formula  symmetry  case  functional  remark  result
Al3Sc  Pm-3m  randomly placed Mg atoms on Al sites, 5.8 per 100 lattice sites, or 8% of the Al sites  PBEsol  -  r.m.s. atomic displacement √⟨u²⟩ relative to the lattice sites 0.03 Å; largest principal lattice strain in any cell vs. the perfect crystal at the same volume (±2 points) 0.1 %
CuAl2  I4/mcm  randomly placed S atoms on Al sites, 2.9 per 100 lattice sites, or 4% of the Al sites  PBEsol  many defects may have changed form on relaxing  r.m.s. atomic displacement √⟨u²⟩ relative to the lattice sites 0.13 Å; largest principal lattice strain in any cell vs. the perfect crystal at the same volume (±2 points) 0.6 %
Nb  Im-3m  randomly placed interstitial C atoms, 6.0 per 100 lattice sites  PBEsol  -  r.m.s. atomic displacement √⟨u²⟩ relative to the lattice sites 0.18 Å; largest principal lattice strain in any cell vs. the perfect crystal at the same volume (±2 points) 1.9 %; average number of niobium atoms coordinating an interstitial 6
cubic RuAl  Pm-3m  randomly distributed Ta_Al substitutional defects, 2.8 per 100 lattice sites, or 6% of the Al sites  PBEsol  -  r.m.s. atomic displacement √⟨u²⟩ relative to the lattice sites 0.02 Å; largest principal lattice strain in any cell vs. the perfect crystal at the same volume (±2 points) 0.2 %
cubic W  Im-3m  randomly distributed Nb_W substitutional defects, 12.0 per 100 lattice sites  PBEsol  -  r.m.s. atomic displacement √⟨u²⟩ relative to the lattice sites 0.02 Å; largest principal lattice strain in any cell vs. the perfect crystal at the same volume (±2 points) 0.1 %
Rh  Fm-3m  randomly placed Ru atoms on Rh sites, 25.0 per 100 lattice sites  PBEsol  -  r.m.s. atomic displacement √⟨u²⟩ relative to the lattice sites 0.02 Å; largest principal lattice strain in any cell vs. the perfect crystal at the same volume (±2 points) 0.1 %
hexagonal Zr4Al3  P6/mmm  randomly distributed Al_Zr substitutional defects, 6.2 per 100 lattice sites, or 11% of the Zr sites  PBEsol  -  r.m.s. atomic displacement √⟨u²⟩ relative to the lattice sites 0.05 Å; largest principal lattice strain in any cell vs. the perfect crystal at the same volume (±2 points) 1.1 %
cubic NiAl  Pm-3m  randomly distributed F_Ni substitutional defects, 2.8 per 100 lattice sites, or 6% of the Ni sites  PBEsol  many defects may have changed form on relaxing  r.m.s. atomic displacement √⟨u²⟩ relative to the lattice sites 0.14 Å; largest principal lattice strain in any cell vs. the perfect crystal at the same volume (±2 points) 0.4 %
cubic Cu  Fm-3m  randomly distributed Zn_Cu substitutional defects, 25.0 per 100 lattice sites  PBEsol  -  r.m.s. atomic displacement √⟨u²⟩ relative to the lattice sites 0.04 Å; largest principal lattice strain in any cell vs. the perfect crystal at the same volume (±2 points) 0.5 %
cubic Al  Fm-3m  randomly distributed Pd_Al substitutional defects, 12.0 per 100 lattice sites  PBEsol  -  r.m.s. atomic displacement √⟨u²⟩ relative to the lattice sites 0.09 Å; largest principal lattice strain in any cell vs. the perfect crystal at the same volume (±2 points) 0.7 %